Calculated properties

| Crystal | Space group | System | Functional | Remark | Defect formation energy [eV] |
|---|---|---|---|---|---|
| Si₇Ge₂Sn₅ | Cm | v_Ge× defect (next to 1 Si and 3 Sn), 42-atom cell, from the pure elements | PBEsol | doubtful | 1.25 |
| Mo₅NbTi₂ | I4/mmm | Nb_Mo× defect (next to 8 Mo), 32-atom cell, from the pure elements | r²SCAN | - | 0.06 |
| Pd₄Sr₂GeAs₃ | P4̄m2 | v_Sr× defect, 30-atom cell, from the pure elements | r2SCAN+rVV10 | doubtful: it includes the strain energy of another functional's geometry | 4.29 |
| AlHfSr₂O₆ | Fm3̄m | v_Al× defect, 40-atom cell, from the pure elements | PBEsol | - | 13.58 |
| SrLi₂Na₂P₂ | R3̄m | Na_Li× defect, 49-atom cell, from the pure elements | r2SCAN+rVV10 | - | 0.78 |
| PtIr₆Fe | P4/mmm | v_Ir× defect (next to 8 Ir and 4 Pt), 32-atom cell, from the pure elements | r2SCAN+rVV10 | - | 1.15 |
| NbTiY₂Ge₂ | P4̄m2 | Nb_Y× defect, 24-atom cell, from the pure elements | r²SCAN | - | 1.38 |
| InZn₃Pd₄La₂ | P4̄m2 | v_La× defect, 30-atom cell, from the pure elements | r²SCAN | - | 3.70 |
| Sn3Ge4Si5 | P1 | neutral Si vacancy (next to 2 Ge, 1 Si and 1 Sn), 24-atom cell, from the pure elements | PBEsol | - | 1.48 |
| NaRhSe2 | R-3m | neutral Se-on-Rh antisite, 28-atom cell, from the pure elements | AM05 | doubtful: it includes the strain energy of another functional's geometry | 1.83 |
| hexagonal Pu₂O₃ | - | v_O× defect (4-fold site), 30-atom cell, O-rich | PBEsol | doubtful | 5.19 |
| La2Zn4GaAl3 | P-4m2 | neutral Al vacancy (5-fold site), 30-atom cell, from the pure elements | r²SCAN | - | 1.71 |